Simulation summary

According to WC, Mn₅Co₃ (Im3̄m) (remark: doubtful: it includes the strain energy of another functional's geometry) has a formation energy of 0.04 eV per atom.

At the DFT-PBE level, IrPtSi₂ (Pmm2) shows a formation energy of -0.55 eV per atom.

At the DFT-r2SCAN level, Mn₂P (P6̄2m) (ferromagnetic order) (remark: doubtful) shows a formation energy of -0.54 eV per atom.

According to DFT (LDA), CdCrTe₂ (R3m) has a formation energy of 0.14 eV per atom.

According to PBE+U, Sr₂LuV₂O₇ (I4mm) has a formation energy of -3.08 eV per atom.

According to DFT-PBEsol, CoAg (P6₃/mmc) has a formation energy of 0.47 eV per atom.

According to PET-OMAD-S (machine-learned potential), HfSi₃C₄ (P3m1) has a formation energy of -0.13 eV per atom.

According to AM05, ThNi₄Al₈ (I4/mmm) (remark: doubtful: it includes the strain energy of another functional's geometry) has a formation energy of -0.57 eV per atom.

According to PW91, ScGaAl2N4 (Cm) (remark: doubtful: it includes the strain energy of another functional's geometry) has a formation energy of -1.17 eV per atom.

At the DFT-PBEsol level, Pt₄IrAl₃ (P3m1) shows a formation energy of -0.62 eV per atom.

According to MACE-MPA-0 (machine-learned potential), PdPt₃Si₄ (I4mm) has a formation energy of -0.59 eV per atom.

According to DFT (LDA), Mg4CdZnO6 (P-3m1) (remark: doubtful: it includes the strain energy of another functional's geometry) has a formation energy of -2.33 eV per atom.

According to DFT-PBEsol, Pb₂ZnSn₂Te₅ (P4mm) has a formation energy of -0.12 eV per atom.

At the BLYP level, SiAl₇ (P4/mmm) shows a formation energy of 0.09 eV per atom.

According to DFT (LDA), HgCuSTe (R3m) (remark: doubtful: it includes the strain energy of another functional's geometry) has a formation energy of -0.03 eV per atom.

At the vdW-DF2 level, K2LuAgI6 (Fm-3m) (remark: doubtful: it includes the strain energy of another functional's geometry) shows a formation energy of -1.59 eV per atom.

At the r2SCAN+rVV10 level, TaMoSe4 (P-6m2) (remark: doubtful: it includes the strain energy of another functional's geometry) shows a formation energy of -0.82 eV per atom.

According to SCAN, D019 Mg₃Sn (remark: doubtful: it includes the strain energy of another functional's geometry) has a formation energy of -0.14 eV per atom.

According to MACE-MPA-0 (machine-learned potential), In₆PAs₅ (P3m1) has a formation energy of -0.24 eV per atom.

According to DFT-PBE, Zr₂TiN₃ (Immm) has a formation energy of -1.71 eV per atom.

At the DFT-PBEsol level, PtCuAlAs (Pmn21) (remark: doubtful: it includes the strain energy of another functional's geometry) shows a formation energy of -0.33 eV per atom.

According to DFT-PBEsol, PtNi3Si4 (P4mm) (remark: doubtful: it includes the strain energy of another functional's geometry) has a formation energy of -0.53 eV per atom.

According to DFT-r2SCAN, W₃ZrSe₈ (P6̄m2) (remark: doubtful: it includes the strain energy of another functional's geometry) has a formation energy of -0.73 eV per atom.

At the RPBE level, Be₃Zn₃SSe₅ (P3m1) shows a formation energy of -0.68 eV per atom.

At the LAK level, CuGeAl₂S₅ (P3m1) (remark: doubtful: it includes the strain energy of another functional's geometry) shows a formation energy of -0.66 eV per atom.

According to BLYP, Co₂AgCu (Cm) (remark: doubtful: it includes the strain energy of another functional's geometry) has a formation energy of 0.36 eV per atom.

According to DFT-PBE, HgGaAl4Se8 (F-43m) has a formation energy of -0.68 eV per atom.

According to DFT (LDA), Ag₂Pb (Fm3̄m) has a formation energy of 0.33 eV per atom.

According to revPBE, Ge₂CO₆ (C222) (remark: doubtful: it includes the strain energy of another functional's geometry) has a formation energy of -0.97 eV per atom.

At the DFT-PBE level, 14H-SiC (remark: doubtful: it includes the strain energy of another functional's geometry) shows a formation energy of -0.24 eV per atom. Experiment gives SiC (phase not stated) a formation enthalpy of -67 kJ/mol, or -0.347 eV/atom (298 K).

According to SevenNet-0 (machine-learned potential), Gd₂AuSb₄ (P4̄m2) has a formation energy of -0.74 eV per atom.

According to DFT-r2SCAN, InB₅N₃P₃ (P3m1) (remark: doubtful: it includes the strain energy of another functional's geometry) has a formation energy of -0.26 eV per atom.